First-principles data

Crystal; Space group; Case; Method; Remark; Result
Sc2Zn3Si; Pmc2_1, No. 26; (011)-oriented surface; RPBE; on the first side of (011), next to Sc and Zn; "barrier to splitting adsorbed N2 in RPBE 0.90 eV; barrier to splitting gaseous N2 in RPBE 0.51 eV; transition-state energy for splitting N2 in RPBE 0.45 eV"
Ni2AuSn4; R-3m, No. 166; -; r2SCAN+rVV10; -; energy of formation -0.21 eV/atom
barium hexafluoroarsenate; P-4m2, No. 115; -; HSE06+D3; -; energy of formation -2.64 eV/atom
Ta6Nb; R-3, No. 148; -; r2SCAN meta-GGA; -; net moment 0.00 μB/atom
TlBS2; R-3m, No. 166; chlorine-on-sulfur substitution; a hydrogen-like model (on r2SCAN+rVV10's band mass); a hydrogen-like estimate; "defect's deepest level by HSE06, from the nearer band edge 0.12 eV; dopant donor level below the conduction-band bottom, by HSE06 0.12 eV"
Ni13Al4Sb2Si2O28; C2/m, No. 12; -; r2SCAN+U; the magnetic order is undecided; "largest atomic moment 1.72 μB; magnetisation 0.32 T; lead of parallel spins over the best other order -2 meV per magnetic atom"
Ag3Sb4Te8; R-3m, No. 166; (02-21)-oriented surface; r2SCAN+rVV10; -; surface energy 0.44 J/m2
Mn16Rh15AgSi16; Cm, No. 8; -; r2SCAN meta-GGA; -; volume 14.0 Å³/atom
Lu2UO6; Immm; -; r2SCAN meta-GGA; -; "density 10.49 g/cm³; energy above competing phases -51 meV/atom; cohesive energy 7.16 eV/atom"
CuNiV4O12; C2; -; HSE06 hybrid DFT; the magnetic order is undecided; net moment 0.17 μB/atom
Y3Hf2N4; C2/m, No. 12; -; r2SCAN meta-GGA; -; "surface energy of the lowest termination of the easiest face at the N-rich limit 1.29 J/m²; work function of the lowest termination of the easiest face at the N-rich limit 2.76 eV"
Cu2SnTe3; Imm2; -; r2SCAN meta-GGA; -; volume 28.7 Å³/atom
Tl3SiTe3; P-1, No. 2; (010)-oriented surface; r2SCAN+rVV10; -; surface energy 0.31 J/m2
Zn2FeCr3O8; R-3m, No. 166; -; r2SCAN meta-GGA; -; energy of formation -2.12 eV/atom
Al16CrSn7O32; Cm; -; r2SCAN meta-GGA; the magnetic order is undecided; net moment 0.07 μB/atom
barium ditelluride; I4/mcm, No. 140; (213)-oriented surface; r2SCAN+rVV10; -; surface energy 0.56 J/m2
Ba3Mo2O9; R-3c; Hf on Mo's site; r2SCAN, against HSE06's band edges; -; "defect's acceptor level, above the valence-band top 1.48 eV; defect's deepest level, from the nearer band edge 1.53 eV"
Sr7MnAl16Si16O64; P-3, No. 147; -; r2SCAN meta-GGA; -; volume 13.5 Å³/atom
NaLiGa2Si4O12; C2, No. 5; -; r2SCAN+rVV10; -; "shear modulus 74 GPa; Young's modulus 186 GPa"
SmScO3; Pnma; -; r2SCAN meta-GGA; -; "depth of the self-trapped hole's level 1.62 eV; hole self-trapping energy 0.37 eV"
NaAg7Cr8Hf8S32; Fmm2; -; r2SCAN meta-GGA; -; energy of formation -1.22 eV/atom
Sc2GeSe; R-3m; -; r2SCAN+rVV10; -; energy of formation -1.45 eV/atom
n = 3 Ruddlesden–Popper Sr4Ti3O10; -; interstitial hydrogen; the study of a defect (r2SCAN, against HSE06's band edges); -; defect's formation energy in mid-gap, under the growth that favours it 0.24 eV
MgHgTe2; R3m, No. 160; arsenic-on-tellurium substitution; r2SCAN+rVV10, against HSE06's band edges; -; "defect's donor level, below the conduction-band bottom 0.98 eV; defect's acceptor level, above the valence-band top 0.05 eV; defect's deepest level, from the nearer band edge 0.05 eV"